First-principles data

At the r²SCAN level, the embedded four-layer slab with cubic stacking on (0001) in magnesium [P6₃/mmc] (both faces together) (remark: not checked against measurements) shows a fault energy of 112 mJ/m² and a fault energy before relaxation of 111 mJ/m².
At the PBEsol on r²SCAN geometries level, the anti-phase boundary on the (110) plane in indium phosphide [F4̄3m] (after sliding sideways from the ideal structure, under 2% compressive biaxial strain in the plane) (remark: not checked against measurements) shows a fault energy of 409 mJ/m².
At the LDA on r²SCAN geometries level, the twin lamella with a thickness of 3d (d = interplanar spacing) on (111) in ruthenium [Fm3̄m] (both faces together) (remark: not checked against measurements) shows a fault energy of -529 mJ/m².
According to r²SCAN, the (111) ISF in zinc selenide [F4̄3m] (remark: this method missed its lab check) has a fault energy of 19.0 mJ/m² and a fault energy before relaxation of 19.4 mJ/m².